DFT results

Calculations on a neutral tellurium vacancy defect in a sheet of TeAsCl (36-site supercell) with DFT (PBEsol) (remark: doubtful) yield an electron affinity χ of 4.90 eV.
With DFT (r2SCAN), we obtain for the La2Au(001) surface (Pnma) (14.1 Å thick film) a vacuum work function of 2.54 eV.
Calculations on the Sr2CrN3(001) surface (P-1) (12.1 Å thick film) with hybrid DFT (HSE06) yield an electron affinity χ of 1.64 eV.
With DFT (PBEsol), we obtain for a neutral ruthenium vacancy defect (site 1 of 4) in Nb3Ru7Ir2 (P-4m2) (48-site supercell) a DOS within ~0.4 eV of EF of 0.970 states/eV per atom.
Calculations on BaScV2O8 (P-3m1) with r2SCAN+rVV10 yield a DOS within ~0.4 eV of EF of 0.525 states/eV per atom, a spin polarization P close to the Fermi level of -51.91 % and a maximum spin magnetic moment on a single atom of 0.145 Bohr magnetons.
Calculations on FeCo2Ga (P4/mmm) with DFT-LDA yield a DOS within ~0.4 eV of EF of 0.764 states/eV per atom, a spin polarization P close to the Fermi level of -28.12 % and a maximum spin magnetic moment on a single atom of 2.578 Bohr magnetons.
With PBEsol+DMFT, we obtain for a neutral niobium vacancy defect (site 2 of 2) in Nb2WVS8 (Pmm2) (24-site supercell) a maximum long-time d-shell magnetic moment in the paramagnetic phase of 0.347 Bohr magnetons and a maximum instantaneous local moment of a d shell of 1.820 Bohr magnetons.
Calculations on zirconium-site tantalum in MgZrPd (P31m) (on 1 of 9 sublattice sites) with DFT (r2SCAN) yield a DOS within ~0.4 eV of EF of 0.809 states/eV per atom.
Calculations on Ti substituting for La (site 1 of 2) in La2W2O9 (P-1) (1 in 4) with Hartree-Fock yield a total magnetic moment per cell of 1 Bohr magnetons and a maximum spin magnetic moment on a single atom of 0.818 Bohr magnetons.
With DFT (r2SCAN), we obtain for a neutral niobium vacancy defect in a sheet of InNbO3 (30-site supercell) (remark: doubtful) an electron affinity χ of 4.53 eV.
With hybrid DFT (HSE06), we obtain for HfZn3Al3 (R-3m) a computed band gap of 0.00 eV.
Calculations on aluminum-site rhenium in A15 V3Al (dopant: Re, 12.5%) with DFT (r2SCAN) yield a lattice parameter a of 4.779 angstrom, a mean dopant-site bond length (CN = 12) of 2.664 angstrom and a change in average atomic volume of -0.256 %.